Calculated properties

According to DFT (r2SCAN), the yttrium zirconium oxide YZr4O9 (P1) has an effective hole mass along a direction tilted 33° from the c axis of 2.9 m0, a hole effective mass m_h* at 42° from the (001) normal of 4.1 m0 and an effective mass of holes at 33° to the ac-plane normal of 12 m0. According to r2SCAN+rVV10, the lead indium tin chloride PbIn2SnCl6 (R3) has a m_h* (ab plane) of 3.0 m0 and an effective hole mass along the crystallographic c axis of 14 m0. According to r2SCAN+U, 9R-barium manganite has a m_h* (ab plane) of 3.1 m0 and an effective hole mass along the crystallographic c axis of 3.4 m0. According to r2SCAN+rVV10, Rb3UPu2S6 (C2/m) has a m_h* (∥ a) of 2.7 m0 and a m_h* along b of 3.4 m0. According to DFT (r2SCAN), Cu2ZnIn2S5 (Cm) has a m_h* along b of 0.29 m0 and an effective hole mass along the crystallographic c axis of 1.5 m0. According to r2SCAN+rVV10, the rubidium scandium tin iodide RbScSnI6 (P312) has a m_h* (ab plane) of 4.8 m0 and an effective hole mass along the crystallographic c axis of 4.6 m0. At the DFT (r2SCAN) level, NASICON-type BaZr4(PO4)6 shows a m_h* (ab plane) of 21 m0 and an effective hole mass along the crystallographic c axis of 16 m0. According to DFT (r2SCAN), the barium copper iridium oxide BaCuIrO6 (C2) has a m_h* (∥ a) of 13 m0, a m_h* along b of 26 m0 and a m_h* (⊥ ab plane) of 28 m0. At the DFT (r2SCAN) level, Sr2Zn2O2TeS (P3m1) shows a m_h* (ab plane) of 0.42 m0. At the DFT (r2SCAN) level, Li15(NH)7(NH2) (Pc) shows an effective hole mass along the crystallographic c axis of 3.3 m0, a m_h* (∥ a) of 5.6 m0 and a m_h* along b of 7.3 m0. According to DFT (r2SCAN), Ce3ONSe2 (C2/m) has a m_h* along b of 19 m0 and a hole eff. mass (20° from bc-plane normal) of 50 m0. According to DFT (r2SCAN), the lithium thallium neptunium oxide LiTl2Np3O12 (R-3m) has a m_h* (ab plane) of 2.0 m0 and an effective hole mass along the crystallographic c axis of 3.1 m0.